DFT results

Na2C2O5 (space group P2_1, monoclinic) by DFT (r2SCAN) -> mean atomic volume 12 Å³ per atom
AgOCN (space group P2_1/m, monoclinic) by r2SCAN+rVV10 -> net magnetic moment μ 0.0 μ_B/atom